Computed values

According to HSE06, a palladium substitutional on zinc (PdZn) in wurtzite ZnO (P63mc) (charge +1, spin 3/2, about C3v symmetry, nucleus: O with 4 Zn at 1.95 to 1.98 Å, 4.99 Å from the atom with the most spin, mean of 6 alike) has an isotropic ¹⁷O HFCC of -0.76 MHz, an axial component of the ¹⁷O hyperfine tensor, (A∥ − A_iso)/2 of -0.53 MHz, a ¹⁷O C_Q of -0.27 MHz, an electric field gradient asymmetry parameter of 0.28, a spin-up minus spin-down electron count in the atom's Voronoi cell of 0.008 electrons and a local p-channel spin population (PAW-sphere projection) of 0.007 electrons.